We ran GAM on Hf3Te2Se4 (Pm) (remark: doubtful: it includes the strain energy of another functional's geometry) and found that its energy of mixing from HfSe2 and HfTe2 in the R-3m structure is 3.356 meV/atom.